1. zinc-blende gallium(III) arsenide (space group F-43m), gold interstitial (Au_i), charge state +1, free-carrier scattering neglected, defect concentration 1 × 10²⁰ cm⁻³, T = 300 K, RTA: r2SCAN + T-matrix and Boltzmann transport (remark: this method missed its lab check on dopants that give free carriers; the defect's scattering is probably a little low) frequency at which the cumulative κL reaches 50% of its total 2.0 THz, MFP at the 50% point of the phonon thermal conductivity accumulation function 57 nm
2. β-Si3N4 (space group P63/m), Hf on Si's site, charge -2, no free-carrier scattering, 1e20 defects/cm³, 300 K, relaxation-time approximation: PBEsol (partly with r2SCAN force constants) + T-matrix and Boltzmann transport (remark: the same calculation in r2SCAN missed its lab check on dopants that give free carriers; the defect's scattering is probably a little low; this method makes the pure crystal's conductivity far too high) frequency at which the cumulative κL reaches 50% of its total 4.0 THz, MFP at the 50% point of the phonon thermal conductivity accumulation function 33 nm
3. zinc-blende ZnSe (space group F-43m), interstitial H, charge +1, no free-carrier scattering, 1e20 defects/cm³, 300 K, relaxation-time approximation: r2SCAN + T-matrix and Boltzmann transport (remark: this method missed its lab check on dopants that give free carriers; the defect's scattering is probably a little low; rough, as an atom is too loosely held to be harmonic) frequency at which the cumulative κL reaches 50% of its total 1.5 THz, MFP at the 50% point of the phonon thermal conductivity accumulation function 60 nm
4. cubic boron arsenide (space group F-43m), iron interstitial (Fe_i), defect charge +1, spin moment 3 μB, concentration 1·10²⁰ cm⁻³, RTA solution at T = 300 K, neglecting scattering by free electrons and holes: PBEsol (partly with r2SCAN force constants) + T-matrix and Boltzmann transport (remark: the same calculation in r2SCAN missed its lab check on dopants that give free carriers; leaves out scattering by the defect's spin or reorientation; rough, as its electronic state depends on the k-points; sensitive to a small gap between the defect's levels) frequency at which the cumulative κL reaches 50% of its total 2.0 THz, MFP at the 50% point of the phonon thermal conductivity accumulation function 680 nm
5. wurtzite gallium(III) nitride (space group P6_3mc), aluminum interstitial (Al_i), charge state +1, free-carrier scattering neglected, defect concentration 1 × 10²⁰ cm⁻³, T = 300 K, RTA: PBEsol (partly with r2SCAN force constants) + T-matrix and Boltzmann transport (remark: the same calculation in r2SCAN missed its lab check on dopants that give free carriers; the defect's scattering is probably a little low; rough, as an atom is too loosely held to be harmonic) frequency at which the cumulative κL reaches 50% of its total 2.5 THz, MFP at the 50% point of the phonon thermal conductivity accumulation function 260 nm
6. bixbyite indium(III) oxide, iron substituting for indium (Fe_In), S6-symmetric In site, charge +1, 4 unpaired electrons, free-carrier scattering excluded, 1×10²⁰ defects cm⁻³, 300 K, RTA: PBEsol (partly with r2SCAN force constants) + T-matrix and Boltzmann transport (remark: the same calculation in r2SCAN missed its lab check on dopants that give free carriers; the defect's scattering is probably a little low; leaves out scattering by the defect's spin or reorientation; the change in the bonds probably reaches beyond the atoms calculated) frequency at which the cumulative κL reaches 50% of its total 1.3 THz, MFP at the 50% point of the phonon thermal conductivity accumulation function 120 nm
7. rutile stannic oxide, aluminum substituting for tin (Al_Sn), 1 × 10²⁰ cm⁻³ neutral defects, each with 1 unpaired spin, at 300 K within the RTA: PBEsol (partly with r2SCAN force constants) + T-matrix and Boltzmann transport (remark: the same calculation in r2SCAN missed its lab check; leaves out scattering by the defect's spin or reorientation; sensitive to a small gap between the defect's levels) frequency at which the cumulative κL reaches 50% of its total 2.5 THz, MFP at the 50% point of the phonon thermal conductivity accumulation function 61 nm
8. zinc-blende GeSi, sodium substituting for silicon (Na_Si), ordered model, charge 0, 1 unpaired electron, Nd = 1·10²⁰ cm⁻³, T = 300 K, relaxation-time approx.: HSE06 (partly with r2SCAN force constants) + T-matrix and Boltzmann transport (remark: the same calculation in r2SCAN missed its lab check; leaves out scattering by the defect's spin or reorientation; may not be converged in the phonon mesh; the change in the bonds probably reaches beyond the atoms calculated; rough, as its spin state depends on the k-points; the real, disordered material conducts heat much less well; rough, as an atom is too loosely held to be harmonic) frequency at which the cumulative κL reaches 50% of its total 2.0 THz, MFP at the 50% point of the phonon thermal conductivity accumulation function 140 nm
9. β-gallium(III) oxide, strontium substituting for gallium (Sr_Ga), octahedrally coordinated Ga site, charge state -1, 1×10²⁰ defects per cm³, relaxation time approximation at 300 K, excluding scattering by free carriers: PBEsol (partly with r2SCAN force constants) + T-matrix and Boltzmann transport (remark: the same calculation in r2SCAN missed its lab check on dopants that give free carriers; the defect's scattering is probably a little low) frequency at which the cumulative κL reaches 50% of its total 2.1 THz, MFP at the 50% point of the phonon thermal conductivity accumulation function 51 nm
10. diamond cubic silicon (space group Fd-3m), ruthenium interstitial (Ru_i), neutral defect with 2 unpaired electrons, concentration 1 × 10²⁰ cm⁻³, T = 300 K, RTA: HSE06 (partly with r2SCAN force constants) + T-matrix and Boltzmann transport (remark: the same calculation in r2SCAN missed its lab check; leaves out scattering by the defect's spin or reorientation; from a small supercell, whose images affect the defect strongly) frequency at which the cumulative κL reaches 50% of its total 1.5 THz, MFP at the 50% point of the phonon thermal conductivity accumulation function 1000 nm
11. zinc-blende indium(III) phosphide, aluminum interstitial (Al_i), q = +2, S = 1/2, n_def = 1 × 10²⁰ cm⁻³, T = 300 K, RTA solution, no scattering by free electrons or holes: PBEsol (partly with r2SCAN force constants) + T-matrix and Boltzmann transport (remark: the same calculation in r2SCAN missed its lab check on dopants that give free carriers; the defect's scattering is probably a little low; leaves out scattering by the defect's spin or reorientation) frequency at which the cumulative κL reaches 50% of its total 1.0 THz, MFP at the 50% point of the phonon thermal conductivity accumulation function 590 nm
12. AlSb (space group F-43m), Fe on Al's site, charge -1, 4 unpaired electrons, no free-carrier scattering, 1e20 defects/cm³, 300 K, relaxation-time approximation: r2SCAN + T-matrix and Boltzmann transport (remark: this method missed its lab check on dopants that give free carriers; the defect's scattering is probably a little low; leaves out scattering by the defect's spin or reorientation) frequency at which the cumulative κL reaches 50% of its total 1.4 THz, MFP at the 50% point of the phonon thermal conductivity accumulation function 250 nm